Calculated properties

Q: What does r²SCAN on r²SCAN+rVV10 geometries give for an isolated slab of 3 cation layers cleaved from bulk rutile TiO2 (P42/mnm) along the (001) plane (unpassivated, symmetry enforced) (remark: not checked against measurements; these methods wrongly put other TiO2 phases below rutile; keeps its phase only while its symmetry is held)?
A: The formation energy from the bulk rutile polymorph (P42/mnm) is 1941.4 meV per cation.